- K6MgH8 in Fm-3m: r2SCAN density 1.40 g/cm³, energy above competing phases 43 meV/atom, cohesive energy 1.98 eV/atom